Mn2GeSe4 (space group #121), -2.4% [001] uniaxial strain, lateral dimensions fixed by LDA => net magnetization 0.00 μ_B/atom